Calculated properties

Compound	Symmetry	System	Theory	Remark	Result
MgLaAgSi₂	No. 119	-	r2SCAN	-	cell length a 4.312 Å; lattice parameter c 10.98 Å
α-As₂Te₃	-	Re_Te (site 1 of 3), 1/18 substitution	r2SCAN+rVV10	doubtful	energy of substitution 2.74 eV
ThZrTiO₆	No. 8	(010) facet, film thickness 5.8 Å	r2SCAN+rVV10	-	theoretical band gap 3.76 eV
Ti₃Pd₂PtIn₃	No. 189	-	r2SCAN	-	single-crystal elastic constant C13 102.2 GPa; single-crystal elastic constant C33 158.7 GPa; single-crystal elastic constant C44 56.26 GPa; largest local magnetic moment (spin contribution) 0.613 μB; ν (Hill average) 0.329; longitudinal sound velocity vl (polycrystalline) 4.681 km/s
Ru₆TaMo₅Ni₄	No. 42	-	N12	doubtful: it includes the strain energy of another functional's geometry	mixing energy relative to Ru₃Mo₃Ni₂ and Ru₃Ta₃Ni₂ in the P4mm structure -5.353 meV/atom
Au3Ag2In2	C2/m	-	MACE-MPA-0 (machine-learned potential)	without LO-TO splitting	highest phonon wavenumber at q = 0 (without LO–TO splitting) 145 1/cm
Ca₃Mn₂O₇	No. 36	Cr_Mn, 1/8 substitution	HSE06	not the ground state	energy of substitution -0.63 eV
Hf2CSi	P63/mmc	-	r2SCAN	-	cell length a 3.270 Å; lattice parameter c 13.35 Å; density 10.67 g/cm3; average nearest-neighbor distance 2.406 Å; shortest interatomic distance 2.275 Å
PtSSe	No. 164	atomically thin sheet, 2 monolayers	r2SCAN+rVV10	-	E_vac − E_CBM 5.11 eV
Zn₂SiO₄	No. 121	(100) facet, film thickness 4.7 Å	r2SCAN	-	average nearest-neighbor distance 1.688 Å; film thickness (nucleus to nucleus) 4.358 Å; shortest interatomic distance 1.597 Å
high-pressure delta-V₂O₅	-	Rh_V, 1/8 substitution	PBEsol	-	energy of substitution 6.58 eV
NiCr2Te4	I41/amd	neutral Cr-on-Te antisite, 28-atom cell, from the pure elements	PBEsol	-	formation enthalpy 4.52 eV
Hf₂Pt₂S₃Se₅	No. 156	Zr_Hf (site 2 of 2), 1/8 substitution	PET-OMat-S+D3(BJ) (machine-learned potential)	-	energy of substitution 0.02 eV
Rb2ReBr6	Fm-3m	(110) surface, 11.1 Å film	HSE06	not the ground state	specific surface energy 0.08 J/m2
LiFeO3	Pnna	(100) surface, 4.8 Å film	r2SCAN+rVV10	not the ground state; doubtful: it includes the strain energy of another functional's geometry	specific surface energy 1.37 J/m2
CsRhSe₂	No. 160	-	PBEsol	-	bulk modulus K 58 GPa